Computed values

Task: estimate the HSE06 (partly with r2SCAN force constants) + T-matrix and Boltzmann transport result for Ce on Ga's site in ZnInGaO4 [R3m] (ordered model, charge +1, no free-carrier scattering, 1e20 defects/cm³) (remark: the same calculation in r2SCAN missed its lab check on dopants that give free carriers; the real, disordered material conducts heat much less well).
Answer: mean phonon-defect scattering rate from the mass change alone (0.5 THz) 0.0058 ns⁻¹, mean phonon-defect scattering rate from the mass change alone (1 THz) 0.099 ns⁻¹, mean phonon-defect scattering rate from the mass change alone (1.5 THz) 0.64 ns⁻¹, mean phonon-defect scattering rate from the mass change alone (2 THz) 2.0 ns⁻¹, mean phonon-defect scattering rate from the mass change alone (3 THz) 3.9 ns⁻¹ and mean phonon-defect scattering rate from the mass change alone (4 THz) 36 ns⁻¹

Task: estimate the r2SCAN + T-matrix and Boltzmann transport result for Mo on Si's site in diamond cubic Si [Fd-3m] (charge -1, 1 unpaired electron, no free-carrier scattering, 1e20 defects/cm³) (remark: this method missed its lab check on dopants that give free carriers; leaves out scattering by the defect's spin or reorientation; sensitive to a small gap between the defect's levels).
Answer: mean phonon-defect scattering rate from the mass change alone (1 THz) 0.17 ns⁻¹, mean phonon-defect scattering rate from the mass change alone (1.5 THz) 1.1 ns⁻¹, mean phonon-defect scattering rate from the mass change alone (2 THz) 5.4 ns⁻¹, mean phonon-defect scattering rate from the mass change alone (3 THz) 150 ns⁻¹, mean phonon-defect scattering rate from the mass change alone (4 THz) 94 ns⁻¹ and mean phonon-defect scattering rate from the mass change alone (6 THz) 52 ns⁻¹

Q: What does HSE06 (partly with r2SCAN force constants) + T-matrix and Boltzmann transport give for nickel on the gallium site (NiGa) in corundum-type Ga2O3 (charge -1, 2 unpaired electrons, no free-carrier scattering, 1e20 defects/cm³) (remark: the same calculation in r2SCAN missed its lab check on dopants that give free carriers; leaves out scattering by the defect's spin or reorientation)?
A: The mean phonon-defect scattering rate from the mass change alone (1.5 THz) is 0.0064 ns⁻¹, the mean phonon-defect scattering rate from the mass change alone (2 THz) is 0.022 ns⁻¹, the mean phonon-defect scattering rate from the mass change alone (3 THz) is 0.16 ns⁻¹, the mean phonon-defect scattering rate from the mass change alone (4 THz) is 1.0 ns⁻¹, the mean phonon-defect scattering rate from the mass change alone (6 THz) is 2.7 ns⁻¹ and the mean phonon-defect scattering rate from the mass change alone (8 THz) is 3.7 ns⁻¹.

Task: estimate the r2SCAN + T-matrix and Boltzmann transport result for bismuth on the silicon site (BiSi) in β-Si3N4 [P63/m, no. 176] (charge -1, Bi relaxed off the site, like an interstitial beside a vacancy, no free-carrier scattering, 1e20 defects/cm³) (remark: this method missed its lab check on dopants that give free carriers; this method makes the pure crystal's conductivity far too high).
Answer: mean phonon-defect scattering rate from the mass change alone (2 THz) 9.7 ns⁻¹, mean phonon-defect scattering rate from the mass change alone (3 THz) 150 ns⁻¹, mean phonon-defect scattering rate from the mass change alone (4 THz) 510 ns⁻¹, mean phonon-defect scattering rate from the mass change alone (6 THz) 130 ns⁻¹, mean phonon-defect scattering rate from the mass change alone (8 THz) 82 ns⁻¹ and mean phonon-defect scattering rate from the mass change alone (12 THz) 72 ns⁻¹